First-principles data

With HSE06 ΔSCF on r2SCAN geometries, we obtain for an In atom (with a share of the trapped electrons; neighbours O at 2.07, 2.21, 2.34 and 2.47 Å; nearest metal In at 2.72 Å; 2.84 Å from the defect) at interstitial H (charge -1; as a hydroxyl; nearest metals Ga at 2.3 Å, Zn at 2.6 Å, Ga at 2.6 Å, In at 2.8 Å and In at 2.8 Å) in amorphous mixed oxide of indium, gallium and zinc in the atomic proportions 2:1:3 (remark: not checked against measurements; a learned potential made the glass; metals trap two of the electrons, and in HSE06 such forms are almost never as stable as charge +1; includes a lasting rearrangement of the glass; without the cell's charged background, about 0.2 eV higher per unit of positive charge) a core-level In 3d binding-energy shift (relative to its element's mean in the defect-free film) of -0.18 eV.
With r2SCAN+rVV10, we obtain for the etch step (*Si)CH3 + H(g) → *Si• + CH4(g) (H• breaking the last C-Si back bond, from the C side; once the site has reacted with 2 H2) on (000-1) face of 4H-SiC with one hydrogen atom bonded to every surface carbon atom (0.98 nm² slab model) (remark: not checked against measurements; may include the relief of strain in an etched pit; on the hexagonally stacked one of this polytype's two terraces) a reaction energy (from the separated reactants to the separated products) of -2.61 eV, a reaction energy (from the separated reactants to the adsorbed products, before desorption) of -2.78 eV and a desorption energy of the gaseous product of 0.16 eV.
Calculations on Ca_Ga–Ge_Ga in hexagonal GaN (charge +1, spin 1/2, about C1 symmetry, nucleus: Ga with 4 N at 1.92 to 1.96 Å, 1.96 Å from the atom with the most spin, the higher in isotropic coupling's size of 2 such) with PBEsol on HSE06 geometries (remark: the isotropic part lacks core polarization) yield an isotropic ⁶⁹Ga hyperfine coupling a of -56.0 MHz and an axial ⁶⁹Ga hyperfine coupling b (A∥ = a + 2b) of 2.34 MHz.
With rev-vdW-DF2, we obtain for the reaction SiH2I2* → SiH2I* + I* on Si-terminated IrSi(011) (axes b < a < c) precovered with 8.9 Cl per nm² (1.57 nm² cell) (remark: not checked against measurements; it may split as it lands) a reaction energy (each species adsorbed separately) of -1.39 eV.